Q: What does r²SCAN give for monoclinic Ca2Sn3O8 [C2/m]?
A: The magnetic moment is 0.00 μ_B/atom.

Task: estimate the r²SCAN result for B2O3-II.
Answer: magnetic moment 0.00 μ_B/atom

Q: What does r2SCAN+rVV10 give for CsAg3Te2 [C2/m]?
A: The magnetic moment is 0.00 μ_B/atom.

Q: What does HSE06+D3 give for BiAsS3 [P21/c]?
A: The magnetic moment is 0.00 μ_B/atom.

Task: estimate the r²SCAN result for orthorhombic Ti3C [Immm].
Answer: magnetic moment 0.00 μ_B/atom

Q: What does r²SCAN give for La4Sn2O [I4/mmm]?
A: The magnetic moment is 0.21 μ_B/atom.

Task: estimate the r2SCAN+rVV10 result for Sn4P3 [R-3m].
Answer: magnetic moment 0.00 μ_B/atom

Task: estimate the r²SCAN result for orthorhombic Na2Au3Sn5 [Cmc21].
Answer: magnetic moment 0.00 μ_B/atom

Task: estimate the r²SCAN result for wurtzite GaAs [P63mc].
Answer: magnetic moment 0.00 μ_B/atom

Task: estimate the r2SCAN+U+rVV10 result for monoclinic CsTlMnCl4 [P21/m].
Answer: magnetic moment 0.00 μ_B/atom

Task: estimate the vdW-DF3-opt2 result for hexagonal NbSe2 [P63mc].
Answer: magnetic moment 0.00 μ_B/atom

Q: What does r²SCAN give for orthorhombic Co3Ni5 [Cmmm]?
A: The magnetic moment is 1.16 μ_B/atom.